First-principles data

With r²SCAN, we obtain for CuPrS2 (space group #14) a density of 5.49 g/cm³ and an energy above competing phases of -32 meV/atom.
When Mg2MnO4 (Fd-3m) is measured, the density is 3630 kg/m³. Calculations on Mg<sub>2</sub>MnO<sub>4</sub> (space group P4<sub>1</sub>22, tetragonal) with r²SCAN yield a density of 3.89 g/cm³, an energy above competing phases of -11 meV/atom and a cohesive energy of 5.20 eV/atom.
With r²SCAN, we obtain for Nb<sub>3</sub>Ir<sub>5</sub> (space group Amm2, orthorhombic) a density of 16.75 g/cm³, an energy above competing phases of 54 meV/atom, a cohesive energy of 7.45 eV/atom and a states at Fermi level of 0.60 per eV per atom.
Calculations on SmYGe<sub>2</sub> (space group P2<sub>1</sub>/m, monoclinic) with r²SCAN yield a density of 6.82 g/cm³, an energy above competing phases of 1 meV/atom and a states at Fermi level of 0.48 per eV per atom.